{"formula": "CsCd(NO₂)₃", "sg": "R3, No. 146", "xc": "r²SCAN", "Fröhlich α (electrons)": 16.6, "αh": 6.66, "⟨ħω_LO⟩ [meV]": 28}